Calculated properties

HSE06 ΔSCF on r2SCAN+rVV10 geometries predicts that a C atom (bonded to H and 2 C; one of 5 alike) of intact adsorbed aniline on dried non-crystalline SiO2 with strained, surface-exposed Si and free OH at an areal density of 1.4 nm⁻² (surface coverage 0.69 nm⁻²) (remark: not checked against measurements; one small patch, and a learned potential made the glass; the surface is metastable, as it has a lower form) has a C 1s binding energy shift referenced to the C bonded to H and 2 C in gas-phase C6H5NH2, average of 5 such atoms of 0.75 eV.
r2SCAN meta-GGA predicts that a Ga atom (bonded to 4 O at 1.82 to 1.89 Å) (the 5th highest in coupling of 5 such) in non-crystalline In-Ga oxide of metal composition In:Ga = 1:5 (melt-quench model no. 6, without defects) (remark: such values missed their lab check; a learned potential made the glass) has a ⁷¹Ga QCC (C_Q) of -17.8 MHz and an electric field gradient asymmetry parameter of 0.78.
r2SCAN meta-GGA gives an O atom (bonded to 2 Ga and 1 Zn; 2.91 Å from the defect) at interstitial H (charge +1; as a hydroxyl; nearest metals Zn at 2.3 Å, Zn at 2.4 Å, Ga at 2.5 Å, Zn at 2.6 Å and Ga at 2.7 Å) in amorphous multicomponent oxide with In, Ga and Zn cations in a mole ratio of 1:3:6 (remark: not checked against measurements; a learned potential made the glass; without the cell's charged background, about 0.2 eV higher per unit of positive charge; with the core hole its sign may differ) an O 1s BE shift (initial state only) vs. mean O BE of the defect-free film of 0.05 eV and a defect-induced initial-state shift in the O 1s binding energy of the same atom of 0.23 eV.
LAK ΔSCF on r2SCAN geometries predicts that an In atom (neighbours O at 2.06, 2.08, 2.16, 2.25 and 2.40 Å; nearest metal Zn at 3.23 Å; 2.36 Å from the defect) at interstitial H (charge +1; as a hydroxyl; nearest metals In at 2.4 Å, Zn at 2.4 Å, Zn at 2.5 Å, Zn at 2.6 Å and Zn at 2.7 Å) in amorphous multicomponent oxide with In, Ga and Zn cations in a mole ratio of 2:1:3 (remark: not checked against measurements; a learned potential made the glass; without the cell's charged background, about 0.2 eV higher per unit of positive charge) has an E_B(In 3d) − ⟨E_B(In 3d, defect-free film)⟩ of 0.68 eV.